Task: estimate the r2SCAN on HSE06 geometries result for a fluorine interstitial defect adjacent to a lattice vacancy in diamond cubic elemental silicon in Fd3̄m (charge 0, spin 1/2, about Cs symmetry, nucleus: Si with 3 Si at 2.32 to 2.33 Å, with the most spin).
Answer: site spin magnetisation (Voronoi-cell integration) 0.542 electrons

Q: What does PBEsol on HSE06 geometries give for F on O's site next to interstitial F in monoclinic HfO2 in P21/c (charge -1, spin 1/2, on the O site with 3 Hf at a mean 2.08 Å, about C1 symmetry, nucleus: F with 3 Hf at 2.18 to 2.30 Å, 1 F at 2.23 Å and 1 O at 2.39 Å, part of the defect, 2.3 Å from the atom with the most spin)?
A: The site spin magnetisation (Voronoi-cell integration) is 0.007 electrons.

Task: estimate the DD-PBE0 on HSE06 geometries result for C on N's site next to interstitial H in beta-Si3N4 in P63/m (charge -1, spin 1/2, on the N site with 3 Si at a mean 1.74 Å, about Cs symmetry, nucleus: Si with 4 N at 1.73 to 1.84 Å, with the most spin, mean of 2 alike) (remark: this charge is never the stable one).
Answer: site spin magnetisation (Voronoi-cell integration) 0.222 electrons

Q: What does r2SCAN on HSE06 geometries give for copper incorporated on the silicon sublattice in 4H-carborundum (4H polytype, charge 0, spin 3/2, on the hexagonal site of Si, about C3v symmetry, nucleus: C with 3 Si at 1.86 to 1.87 Å and 1 Cu at 2.01 Å, 2.01 Å from the atom with the most spin, mean of 3 alike)?
A: The site spin magnetisation (Voronoi-cell integration) is 0.386 electrons.